First-principles data

With ωB97M-V/SMD//B3LYP-D4, we obtain for the first transition state in the aqueous cleavage of the Ge-N bond of Ge(OH)3-NHGeH3 (a cluster model of germanium oxynitride) by acid hydrolysis with H3O⁺ (3 further explicit waters, etchant at 1 mol/L, associative path; at this point: Ge-O forms) a Wiberg bond order (WBO) of the germanium–nitrogen bond to the leaving group of 0.62, an IAO charge on the central Ge atom of 1.74 e, a charge of the departing N atom in the intrinsic atomic orbital basis of -0.86 e and a Wiberg index of the developing Ge···O bond of 0.08. With ωB97M-V/SMD//B3LYP-D4, we obtain for the fourth transition state in the aqueous cleavage of the Ge-N bond of Ge(OH)3-NHGeH3 (a cluster model of germanium oxynitride) by OH⁻ (3 further explicit waters, etchant at 1 mol/L, associative path; at this point: Ge-N breaks) a Wiberg bond order (WBO) of the germanium–nitrogen bond to the leaving group of 0.23, an IAO charge on the central Ge atom of 1.66 e and a charge of the departing N atom in the intrinsic atomic orbital basis of -0.90 e. With ωB97M-V/SMD//B3LYP-D4, we obtain for the first intermediate in the aqueous cleavage of the Ge-N bond of Ge(OH)3-NH2 (a cluster model of the oxidised surface of a nitride of Ge) by H2O2 (keeping its O-O bond) (3 further explicit waters, etchant at 1 mol/L, associative path; at this point: adduct) a Wiberg bond order (WBO) of the germanium–nitrogen bond to the leaving group of 0.45, an IAO charge on the central Ge atom of 1.71 e and a charge of the departing N atom in the intrinsic atomic orbital basis of -0.74 e.